amorphous InGaZnO_x (In/Ga/Zn molar ratio 2/3/1), Ga atom (bonded to 4 O at 1.81 to 1.87 Å) (the lower in coupling of 2 such), defect-free, quenched sample 4
functional: HSE06 on r²SCAN geometries
remark: such values missed their lab check; a learned potential made the glass
quadrupole coupling C_Q of ⁷¹Ga: -16.5 MHz

amorphous In-Ga-Zn oxide (In:Ga:Zn = 4:1:1), O atom (bonded to 3 In and 1 Zn; 2.52 Å from the defect) at an O vacancy holding one H (charge -1; as H on metal; the missing O was bonded to 4 In; nearest metals In at 1.6 Å, In at 2.0 Å, In at 2.3 Å, In at 2.7 Å and In at 3.8 Å)
functional: r2SCAN
remark: not checked against measurements; a learned potential made the glass; it may ionize in a larger cell; metals trap two of the electrons, and in HSE06 such forms are almost never as stable as charge +1; without the cell's charged background, about 0.2 eV higher per unit of positive charge; with the core hole its sign may differ
initial-state O 1s binding-energy shift (relative to its element's mean in the defect-free film): 0.09 eV
initial-state O 1s binding-energy shift (relative to the same atom without the defect): 0.30 eV